Computed values

At the ωB97M-V//ωB97X-D3(BJ) level, gas-phase fragmentation of the MnH$_2$⁻ anion to H⁻ and neutral MnH (remark: not checked against measurements; a ground state's spin is unsure) shows an energy of dissociation at 0 K of 2.84 eV.

According to ωB97M-V/SMD//B3LYP-D4, Si-N bond breaking in silicon nitride (modeled by the cluster SiF$_3$-N(SiH$_3$)$_2$) by H2O with assistance from 1,2-ethanediamine in aqueous solution (3 additional explicit H₂O, etchant at 1 mol L⁻¹, associative reaction path) (remark: this method missed its lab check; no saddle was found, so a constrained structure stands in for it) has an electronic energy of the Si–O bond-forming first transition state with respect to the separated reactants of -24.6 kJ/mol.

At the PBEsol ΔSCF on r²SCAN+rVV10 geometries level, an In atom (in Cl2In; bonded to 2 Cl, and to Co and 2 Si of the surface) of reacted InCl3 (split into Cl2In (on Co and Si) and Cl (on Co and Si)) on clean CoSi$_2$(111) with the surface stacking sequence Si/Co/Si (coverage = 0.91/nm2) (remark: its lab check passed, but had no case like this; its calibration, in a metal, may not carry over; other products may be lower) shows an In 3d5/2 BE (vs. E$_F$, one-point calibration to experiment) of 444.54 eV.

At the ωB97M-V//ωB97X-D3(BJ) level, gaseous CCl3Br (name: bromotrichloromethane) shows a cation ΔE$_{relax}$ (neutral geometry → loosely bound fragments) of -0.80 eV.

At the r²SCAN level, an O vacancy near an interface of the HfO$_2$/SiO$_2$/Si(001) stack (0.1 Å into the amorphous HfO2 from interface 2, the first interface of SiO2 with HfO2, total charge 0, reaction: the O vacancy + H2 → 2 H on its cations) (remark: one path at one site in one model; only H's modes are counted; not checked against measurements) shows a change in forward barrier height due to zero-point energy, for hydrogen of -0.070 eV, a ΔE$_{ZPE}$‡ (forward, D) of -0.049 eV, a zero-point shift of the backward barrier, protium of -0.071 eV, a zero-point energy correction to the reverse barrier for deuterium of -0.050 eV, a zero-point energy correction to the reaction energy, with hydrogen of 0.001 eV and a change in reaction energy due to zero-point energy, deuterated of 0.001 eV.

At the r²SCAN+rVV10 level, a cluster of 6 Rh atoms on the bare TiN(100) surface (putative global minimum, unreacted with the surface) (remark: this method missed its lab check; a larger cell may hold a lower, longer shape) shows an energy gain per atom on clustering of isolated adatoms (positive if clustering is favorable) of 0.79 eV, a detachment energy of one atom to an isolated adatom of 0.85 eV, an energy per atom above the bulk-metal reference of 1.23 eV, an E$_{bind}$ per atom, free-atom reference (positive = stable) of 4.55 eV, an E$_{frag}$ (4 + 2 atoms, fragments adsorbed) of 1.75 eV and an E$_{frag}$ (3 + 3 atoms, fragments adsorbed) of 1.81 eV.

According to PBEsol ΔSCF on r²SCAN+rVV10 geometries, an N atom (in C7H14HfN3; bonded to 2 C and Hf; accepting an H bond from N) of the adsorbed product of the step N-Hf(C5H5)(NMe2)2* + N2H4 → N-Hf(C5H5)(NMe2)(NHNH2)* + HNMe2 (earlier: HfCp(NMe2)3 binds at N-H and loses NMe2 as HNMe2) on β-Si$_3$N$_4$(0001) (6.0 NH$_2$/nm², 6.0 NH/nm²) (coverage = 0.67/nm2) (remark: its lab check passed, but had no case like this; the product may have lower forms) has a N 1s core-electron binding energy (CEBE) from the adsorbate-free substrate's vacuum level on a scale anchored to one measured line of 401.83 eV and a binding energy offset of the nitrogen 1s photoemission peak from the substrate's own peak of 1.28 eV.

According to DD-PBE0, O_i in a melt-quenched a-InGaZnO$_4$ model, dT/dt = -270 K/ps during the quench (at a site where it rests at charge 0 as a peroxide ion, with O bonded to Zn at 2.00 Å, In at 2.09 Å, and O bonded to In at 2.12 Å, Zn at 2.27 Å, Zn at 2.32 Å) (remark: a learned potential made the glass; not checked against measurements, and a related check on crystals missed; a single hole may be bound too weakly; one site in one model; includes a lasting rearrangement of the glass) has a (0/−1) charge transition level below the CBM of 1.73 eV, a (−1/−2) charge transition level below the CBM of 1.31 eV, a (0/−1) charge transition level above the VBM of 1.51 eV and a (−1/−2) charge transition level above the VBM of 1.92 eV.

At the r²SCAN+SOC level, Sc3OsC4 (Immm) (r2SCAN structure, axes a < b < c) shows a mean Fermi velocity v$_F$ of 4.19 ×10⁵ m/s.

At the r²SCAN on r²SCAN+rVV10 geometries level, a C atom (bonded to O and S, and to Si of the surface) of intact adsorbed COS on clean Si(100)-p(2×2) surface with asymmetric dimers (coverage = 0.85/nm2) (remark: partly dissociated, with a bond stretched by over 18%; less sure, as electrons probably drifted into a level that the hole pulls down) shows a final-state Bader charge of C, including the core-hole charge of -0.12 e and a Bader electron gain ΔN of the adsorbate in response to core ionization (overestimates the transferred charge) of 0.52.

According to scalar-relativistic Hartree-Fock, the O–Mn pair (neutral atoms, isolated) (lowest electronic state found, relative to the separated-atom limit) (remark: not checked against measurements) has an interaction energy at a separation of 0.9 Å of 42.00 eV, an interaction energy at a separation of 1 Å of 26.47 eV, an interaction energy at a separation of 1.1 Å of 16.12 eV, an interaction energy at a separation of 1.2 Å of 9.172 eV, an interaction energy at a separation of 1.3 Å of 4.831 eV and an interaction energy at a separation of 1.4 Å of 2.201 eV.

At the r²SCAN on r²SCAN+rVV10 geometries level, a surface Al atom (bonded to 6 Ru and 3 Al, and to Cl of the adsorbate; level with the adsorbate-free surface's top heavy atom) beside reacted ClF3 (split into Cl (on Al and Ru), F (on Al and Ru) and 2 × F (on Al)) on clean (110) surface of RuAl (coverage = 1.00/nm2) (remark: other products may be lower) shows a Q$_{Bader}$ of Al (ground state) of 1.90 e and a final-state Bader charge of Al, including the core-hole charge of 0.62 e.

At the rev-vdW-DF2 level, RhCl(CO)$_2$* + B* -> Rh(CO)$_2$* + BCl* on Rh (211) (remark: this method missed its lab check; a lower path, on which other bonds change too, may exist; the barrier may be too low, as DFT didn't follow the whole path) shows an E$_{TS}$ − E$_{IS}$, with the reactants adsorbed separately as the initial state of 1.23 eV.

According to r²SCAN+rVV10//rev-vdW-DF2, adsorbed CHCCH on NiSi(111) (mixed Ni/Si termination, 10.4 Si/nm² preadsorbed) (1.16 nm² of surface per periodic cell) (remark: the same calculation in rev-vdW-DF2 missed its lab check on clean surfaces; the surface itself rearranges) has a formation energy relative to CH$_4$(g) and H$_2$(g) of 3.69 eV and a ΔΔE_ads vs. clean surface (positive = weaker binding) of 0.25 eV.

At the ωB97M-V//ωB97X-D3(BJ) level, the gas-phase dissociation Ge(O)H2⁻ → GeH2 + O⁻ (remark: not checked against measurements) shows an energy of dissociation at 0 K of 4.01 eV.

According to r²SCAN, an O atom (neighbours Ga at 1.85 Å (which has 4 O), Ga at 1.85 Å (4 O), In at 2.13 Å (4 O); 2.86 Å from the defect) at an O vacancy (charge +1; the missing O was bonded to 1 In and 2 Ga; nearest metals Ga at 1.8 Å, In at 2.0 Å, Ga at 2.5 Å, Ga at 3.4 Å and Ga at 3.5 Å) in amorphous In-Ga mixed oxide with a molar In-to-Ga ratio of 1:5 (remark: a learned potential made the glass) has a s-orbital spin population in the atom's PAW sphere of 0.009 electrons and a n$_p$↑ − n$_p$↓ within the atomic PAW sphere of 0.055 electrons.